Computed values

ZnCd5STe5 in Pmm2 / Stillinger-Weber (force field) / lowest q = 0 optical phonon frequency ν_opt (minus sign if imaginary): 34.57 cm^-1